DFT results

Within DFT-PBEsol, hexagonal VAl in P-6m2 is found to have a DOS within ~0.2 eV of EF of 0.683 states/eV per atom.

trigonal ScInO3 in P3m1 was studied in DFT-PBEsol, where its a-axis lattice constant equals 3.371 Å, its c lattice constant equals 5.949 Å, its crystallographic density Dx equals 5.892 g/cm^3 and its ⟨dNN⟩ equals 2.115 Å.

Within DFT-PBEsol, rhombohedral Al3ScZn2O8 in R-3m ((0001)-plane biaxial strain: +0.8%) is found to have an energy relative to the unstrained structure of 1.360 meV atom⁻¹ and an average in-plane normal stress (+ tensile, − compressive) of 2.912 GPa.

hexagonal ordered In0.5Ga0.5Se in P63mc was studied in vdW-DF-cx, where its me* equals 0.07 m₀.

trigonal S in P3121 was studied in LAK (remark: doubtful: it relaxed to a cell whose proportions differ from the given one's by over 8%; without LO-TO splitting), where its highest phonon wavenumber at q = 0 (without LO–TO splitting) equals 495 cm⁻¹. Experiment gives S (orthorhombic (rhombic), Fddd) a highest zone-centre phonon of 477 cm⁻¹ (100 K, Raman-active Ag internal mode, Raman scattering).

Within DFT-PBE, cubic PbTiO3 in Pm-3m is found to have an a-axis lattice constant of 3.969 Å, a crystallographic density Dx of 8.050 g/cm^3, a ⟨dNN⟩ of 2.149 Å and a minimum nearest-neighbour distance for Pb of 2.806 Å. Measurements on it find a = 3.97 Å (cubic). Measurements on PbTiO3 (P4mm) find a density of 7.9 g/cm³ (single crystal).

Within LAK, B1 GeC ((001)-plane biaxial strain: +1.5%) is found to have a DOS within ~0.2 eV of EF of 0.392 states/eV per atom, a Fermi velocity averaged over the Fermi surface of 6.842 10⁵ m/s, an energy relative to the unstrained structure of 3.591 meV atom⁻¹ and an average in-plane normal stress (+ tensile, − compressive) of 3.945 GPa.

Within DFT-PBEsol, monoclinic GaInS3 in C2/m ((001)-plane biaxial strain: +1%) (remark: doubtful) is found to have a direction-averaged hole mass mh (harmonic mean) of 0.980 m₀.

Within DFT-PBE, orthorhombic CaSbI in Fmmm is found to have an average volume per atom of 34 Å3/atom.

hexagonal NiPd in P-6m2 ((10-10)-plane biaxial strain: -0.75%) was studied in AM05, where its magnetization M equals 0.5 μB/atom.

rhombohedral FeCl2 in R-3m was studied in DFT (LDA), where its DOS within ~0.2 eV of EF equals 0.823 states/eV per atom, its Fermi velocity averaged over the Fermi surface equals 1.397 10⁵ m/s, its spin polarization near EF equals -100 % and its largest on-site spin moment equals 3.439 μB. When it is measured, the ordered moment is 4.4 μB (hexagonal, for Fe, neutron diffraction).

orthorhombic ordered GaP0.75As0.25 in Amm2 (under an applied pressure of 3 GPa) was studied in DFT-r2SCAN, where its low-frequency dielectric constant equals 11.

rhombohedral ordered Al1.5Ga0.5O3 in R3 (under an applied pressure of 8 GPa) was studied in DFT-PBEsol, where its volumetric change equals -3.118 %.

Within PBE+D3(BJ), LiBSTe in Pmm2 is found to have a DOS within ~0.2 eV of EF of 0.164 states/eV per atom and a Fermi velocity averaged over the Fermi surface of 9.908 10⁵ m/s.

A 2D form of Sc2SnTe4 was studied in DFT (LDA), where its me* equals 0.81 m₀.

Within DFT-PBEsol, orthorhombic ordered Ge0.5Sn0.5O2 in Cmmm is found to have an average volume per atom of 11 Å3/atom.